Simulation summary

Task: estimate the PBE0-D3(BJ) result for the gas-phase reaction Ti(NMe2)3(NEt2) → Ti(NMe2)2(NEt2) + NMe2.
Answer: reactant Ti-N distance to the leaving group 1.907 Å, sum of Wiberg-Mayer bond orders to the leaving ligand 0.94, relaxed force constant (1/compliance constant) of the scissile bond 294 N/m, q_Bader(LG), reactant (LG = leaving group) -0.54 e and electronic dissociation energy to unrelaxed fragments 358 kJ mol⁻¹